DFT results

Calculations on monoclinic As2F3Mn2Ta [Cm] with r2SCAN+rVV10 yield a calculated band gap of 0.06 eV. With r2SCAN, we obtain for Ba2TiTaO6 [Fm-3m] a calculated band gap of 0.00 eV. Calculations on tetragonal ordered K0.5Na0.5TlTe2 [I422] with HSE06 yield a calculated band gap of 0.49 eV. With r2SCAN+rVV10, we obtain for monoclinic Cs2S2Sb [C2/m] a calculated band gap of 1.85 eV.